LDA run on (001) B20 NiSi surface (P213, No. 198), 4.5 Å film (remark: doubtful: it includes the strain energy of another functional's geometry) finished: γ_surf = 1.27 J m⁻²
r²SCAN+D3(BJ) run on (11-20) AlBAsSb surface (R3m, No. 160), 7.8 Å film (remark: doubtful: it includes the strain energy of another functional's geometry) finished: γ_surf = 0.37 J m⁻²
PET-MAD-S 1.6 (machine-learned potential) run on (010) AsSbSTe2 surface (C2/m, No. 12), 6.1 Å film finished: γ_surf = 0.30 J m⁻²
r²SCAN+SOC run on (110) CsCl-type LiHg surface, 11.5 Å film (remark: doubtful: it includes the strain energy of another functional's geometry) finished: γ_surf = 0.59 J m⁻²
PBE run on (10-10) RhPt surface (R-3m, No. 166), 5.5 Å film finished: γ_surf = 2.16 J m⁻²
SevenNet-l3i5 (machine-learned potential) run on Na3LiS4 (P-6m2), (11-20) surface, 4.3 Å film finished: γ_surf = 0.28 J m⁻²
PBEsol run on (11-20) HfZrCN surface (P3m1, No. 156), 8.0 Å film finished: γ_surf = 3.09 J m⁻²
MACE-MPA-0 (machine-learned potential) run on (010) TiSi surface (Cmmm, No. 65), 6.2 Å film finished: γ_surf = 1.18 J m⁻²